First-principles data

PET-OMAD-S (machine-learned potential) run on BiNiO3 (R3c), +1% biaxial strain in the (0001) plane, other dimensions held finished: strain energy = 2.589 meV atom⁻¹, average in-plane normal stress (+ tensile, − compressive) = 3.665 GPa
PBE run on BaO6PbTi2 (Pmm2), +1.5% biaxial strain in the (100) plane finished: strain energy = 2.108 meV atom⁻¹, average in-plane normal stress (+ tensile, − compressive) = 1.552 GPa
RPBE+D3 run on AlBNP (P-6m2), +1% uniaxial strain along [11-20] finished: strain energy = 1.593 meV atom⁻¹, uniaxial normal stress (compression negative) = 3.625 GPa
PET-OMAD-S (machine-learned potential) run on Ta3NbO10 (Pm), +4.5% biaxial strain in the (100) plane finished: strain energy = 71.46 meV atom⁻¹, average in-plane normal stress (+ tensile, − compressive) = 17.29 GPa
PBEsol run on Cl12Cs4HfSn (R-3m), +1.5% biaxial strain in the (10-10) plane finished: strain energy = 0.624 meV atom⁻¹, average in-plane normal stress (+ tensile, − compressive) = 0.295 GPa
MACE-MPA-0 (machine-learned potential) run on CHgOSn (R3m), +1.8% shear strain between [1-100] and [0001] finished: strain energy = 0.541 meV atom⁻¹, τ = 0.566 GPa
MACE-MPA-0 (machine-learned potential) run on cubic AlCs3F6 (Fm-3m), +2% uniaxial strain along [111] finished: strain energy = 0.625 meV atom⁻¹, uniaxial normal stress (compression negative) = 0.449 GPa
MACE-MPA-0+D3(BJ) (machine-learned potential) run on Br3Cs2I3Sn2 (Pmmm), -1.5% biaxial strain in the (001) plane finished: strain energy = 3.324 meV atom⁻¹, average in-plane normal stress (+ tensile, − compressive) = -0.848 GPa
PET-MAD-S 1.6+D3(BJ) (machine-learned potential) run on CaHfO6PbTi (I-4), -1% biaxial strain in the (110) plane finished: strain energy = 3.000 meV atom⁻¹, average in-plane normal stress (+ tensile, − compressive) = -3.978 GPa
r2SCAN+rVV10 run on MoSi6W2 (C222), -1.5% uniaxial strain along [001] finished: strain energy = 3.708 meV atom⁻¹, uniaxial normal stress (compression negative) = -6.059 GPa
SevenNet-l3i5 (machine-learned potential) run on Se4TaW, two-dimensional crystal, +2% uniaxial strain in its plane, at right angles to a shortest lattice vector finished: strain energy = 2.847 meV atom⁻¹, in-plane uniaxial stress (+ tensile, − compressive) = 1.366 N/m
PBEsol run on Cd4MgO8Zn3 (Pm), +2.4% uniaxial strain along [001] finished: strain energy = 1.912 meV atom⁻¹, uniaxial normal stress (compression negative) = 1.942 GPa
PET-OMat-S (machine-learned potential) run on FeAl (Pm-3m), -0.8% biaxial strain in the (001) plane finished: strain energy = 0.821 meV atom⁻¹, average in-plane normal stress (+ tensile, − compressive) = -1.416 GPa
vdW-DF-C09 run on Hf2ZrSnO8 (P1), +1.6% uniaxial strain along [001] finished: strain energy = 2.115 meV atom⁻¹, uniaxial normal stress (compression negative) = 3.503 GPa
r²SCAN run on BiO4Se2Y3 (Amm2), +1% biaxial strain in the (010) plane, other dimensions held finished: strain energy = 1.948 meV atom⁻¹, average in-plane normal stress (+ tensile, − compressive) = 1.956 GPa
MEAM (force field) run on Fe2Ni (C2/m), +0.5% biaxial strain in the (001) plane finished: strain energy = 0.360 meV atom⁻¹, average in-plane normal stress (+ tensile, − compressive) = 0.985 GPa
PET-MAD-S 1.6 (machine-learned potential) run on CuNaS (P4/nmm), +2% biaxial strain in the (001) plane finished: strain energy = 3.997 meV atom⁻¹, average in-plane normal stress (+ tensile, − compressive) = 1.834 GPa
PET-MAD-S 1.6 (machine-learned potential) run on NbP2Ta (Imm2), -3% biaxial strain in the (010) plane finished: strain energy = 29.04 meV atom⁻¹, average in-plane normal stress (+ tensile, − compressive) = -10.21 GPa
PET-OMat-S+D3(BJ) (machine-learned potential) run on cubic perovskite O3SnSr, -1% uniaxial strain along [111] finished: strain energy = 0.907 meV atom⁻¹, uniaxial normal stress (compression negative) = -2.126 GPa
PET-OMat-S (machine-learned potential) run on CGaMo2 MAX phase, -2.4% biaxial strain in the (11-20) plane finished: strain energy = 15.88 meV atom⁻¹, average in-plane normal stress (+ tensile, − compressive) = -7.908 GPa
WC run on Hg2STe (P3m1), +1% biaxial strain in the (0001) plane, other dimensions held finished: strain energy = 1.505 meV atom⁻¹, average in-plane normal stress (+ tensile, − compressive) = 0.999 GPa
PET-OMat-S+D3(BJ) (machine-learned potential) run on HfO8Si2Zr (I-4m2), +3% uniaxial strain along [001] finished: strain energy = 10.48 meV atom⁻¹, uniaxial normal stress (compression negative) = 9.915 GPa
MEAM (force field) run on Cu2Pt (C2/m), +2% biaxial strain in the (001) plane finished: strain energy = 6.684 meV atom⁻¹, average in-plane normal stress (+ tensile, − compressive) = 4.074 GPa
EAM (force field) run on AlCo (P213), +3% biaxial strain in the (111) plane finished: strain energy = 16.78 meV atom⁻¹, average in-plane normal stress (+ tensile, − compressive) = 7.892 GPa